{"formula": "ordered Hg0.2Zn0.8S0.4Te0.6(010) slab", "sg": "Cm, No. 8", "case": "film 4.1 angstroms in thickness", "xc": "HSE06 hybrid DFT", "mean nearest-neighbour distance [Å]": 2.395, "extent of the slab's atomic coordinates along the surface normal [Å]": 3.167, "minimum nearest-neighbour distance [Å]": 2.251}
{"formula": "Sr2MnGaO5", "sg": "Ima2, No. 46", "case": "neutral interstitial Cu atom (Cu_i), supercell of 36 atoms", "xc": "GGA-PBEsol", "N(E) within ~0.4 eV of E_F [states/eV per atom]": 0.067, "near-E_F spin polarization [%]": 44.44, "net spin magnetic moment per cell [μ_B]": 16.99, "largest atomic spin magnetic moment [μ_B]": 3.498}
{"formula": "ordered SrGa0.5Al3.5", "sg": "P-4m2, No. 115", "case": "Sn substitutional on Ga (SnGa), substitution level 1/4", "xc": "r2SCAN meta-GGA", "N(E) within ~0.4 eV of E_F [states/eV per atom]": 0.240}
{"formula": "NaBGeO4(100) slab", "sg": "I-4, No. 82", "case": "film 12.1 angstroms in thickness", "xc": "LAK", "ionisation energy [eV]": 6.7}
{"formula": "ScHf3Te8", "sg": "C2/m, No. 12", "case": "neutral Sc interstitial (Sc_i), supercell of 24 atoms", "xc": "r²SCAN+D3(BJ)", "N(E) within ~0.4 eV of E_F [states/eV per atom]": 0.234}
{"formula": "VMoPt12Pd2", "sg": "I4/mmm, No. 139", "xc": "DFT-LDA", "remark": "doubtful: it includes the strain energy of another functional's geometry", "excess enthalpy over a mechanical mixture of P4/mmm VPt6Pd and P4/mmm MoPt6Pd [meV atom⁻¹]": -0.606}
{"formula": "RuRhNi2Cu8", "sg": "I4/mmm", "xc": "GGA-PBEsol", "net spin moment [Bohr magnetons per atom]": 0.1}
{"formula": "Hf4VN4", "sg": "I4/m, No. 87", "xc": "PET-OMat-S (machine-learned potential)", "lowest Γ-point phonon frequency excluding acoustic modes (imaginary reported as negative) [cm⁻¹]": 120.8}
{"formula": "Cs2Ga2As2O(110) slab", "sg": "C2/m, No. 12", "case": "film 7.6 angstroms in thickness", "xc": "r²SCAN+D4", "ionisation energy [eV]": 3.1}
{"formula": "FePd2Cu", "case": "(100) film, about 8 Å thick ({110} on the underlying tetragonal axes), with Ag for the outermost Cu", "xc": "HISS", "work function [eV]": 4.5}
{"formula": "Pt6Ir4AlCo", "sg": "Amm2", "xc": "GGA-PBEsol", "remark": "not the ground state", "volume per atom [A^3/atom]": 14}
{"formula": "LaCu2SnSb", "sg": "P4/nmm", "xc": "HSE06 hybrid DFT", "calculated energy gap [eV]": 0.0}